rVV10 run on InBi4Te7 (P-3m1), point defect W(Bi) (site 1 of 2), with 8.33% tungsten finished: DOS near EF (about ±0.4 eV) = 0.214 states/eV per atom
rVV10 run on HfVSnS6 (Cm) finished: largest on-site spin moment = 0.971 μ_B
r2SCAN+SOC run on Y2PdGa (P2_1/m), point defect Au(Pd), 1 of 8 replaced finished: DOS near EF (about ±0.4 eV) = 0.620 states/eV per atom
r2SCAN+rVV10 run on MoNiAu2 (1 1 0) (P4mm), 7.8 Å thick film finished: calculated energy band gap = 0.00 eV
HSE06 hybrid DFT run on AuCuSn2 (11-20) (R-3), 7.3 Å thick film finished: work function φ = 4.35 eV
HSE06 hybrid DFT run on MnAl (1 0 0) (Pmma), 21.3 Å thick film finished: DOS near EF (about ±0.2 eV) = 0.395 states/eV per atom, spin polarisation in the vicinity of the Fermi level = -30.86 %, largest on-site spin moment = 3.893 μ_B
DFT (PBEsol) run on MgPt2Pd8 (P-1), neutral point defect V(Pt), 33-site supercell finished: DOS near EF (about ±0.4 eV) = 1.276 states/eV per atom
vdW-DF3-opt2 run on SrRhNiGa2 (1 0 0) (I-4m2), 4.1 Å thick film (remark: doubtful: it includes the strain energy of another functional's geometry) finished: surface energy σ = 1.23 J m⁻²
r2SCAN meta-GGA run on Y3CuGa2Al3 (10-10) (P-62m), 12.0 Å thick film finished: mean nearest-neighbor separation = 2.738 Å, film thickness t from the outermost nuclear positions = 10.81 Å, shortest interatomic distance d_min = 2.647 Å
MS0 run on RaCa2As2 (11-20) (P-3m1), 4.9 Å thick film finished: conduction band minimum below the vacuum level = 2.07 eV
BEEF-vdW run on HfRh4Zn2Al (P4/mmm) finished: DOS near EF (about ±0.4 eV) = 0.261 states/eV per atom
r2SCAN meta-GGA run on MgSc3Ni2 (P4/mmm) finished: cell parameter a = 3.167 Å, c lattice constant = 10.92 Å
optB88-vdW run on PtTe (R-3m), Be substituting for Pt, 1 in 14 finished: DOS near EF (about ±0.4 eV) = 0.471 states/eV per atom
DFT (PBEsol) run on In2Ga3As3Sb2 (Imm2), (100) surface, 8.5 Å film finished: conduction band minimum below the vacuum level = 3.99 eV
DFT (PBEsol) run on SrAu6Ge (11-20) (R-3m), 6.9 Å thick film finished: work function φ = 4.63 eV
PET-MAD-S 1.6 (machine-learned potential) run on InGe3 (I4/mmm) finished: formation energy per atom = 0.46 eV atom⁻¹
rVV10 run on AlB2N3 (P6_3/mcm) finished: volume = 11.3 A^3/atom
r2SCAN meta-GGA run on K2NiF4-type Ca2SiO4 (I4/mmm), Ru substituting for Si, 1 in 5 (remark: doubtful) finished: largest on-site spin moment = 1.173 μ_B
r2SCAN meta-GGA run on VW2GeSi5 (1 0 0) (Fmm2), 4.5 Å thick film finished: DOS near EF (about ±0.2 eV) = 0.563 states/eV per atom
PET-OMAD-S (machine-learned potential) run on La4AgZn2Al (C2/m) (remark: doubtful: it relaxed to a cell whose proportions differ from the given one's by over 8%) finished: formation energy per atom = -0.36 eV atom⁻¹
r2SCAN meta-GGA run on Cd6S5Se (C2), neutral point defect V(S) (site 2 of 3), 36-atom supercell, referenced to the pure elements finished: formation energy = 3.01 eV
SevenNet-0 (machine-learned potential) run on SnGe5Si8 (R3m), neutral point defect Ge(Si) (site 1 of 8), 42-atom supercell, referenced to the pure elements finished: formation energy = -0.06 eV
PET-OMAD-S (machine-learned potential) run on Hg3Zn3S4Se2 (Pmm2), neutral point defect S(Se) (next to 4 Hg), 24-atom supercell, referenced to the pure elements finished: formation energy = -0.04 eV
DD-PBE0 run on CdZn2O3 (Cc) finished: calculated largest energy gap near the Fermi level = 1.747 eV, calculated HOMO-LUMO energy gap ΔEHL = 1.747 eV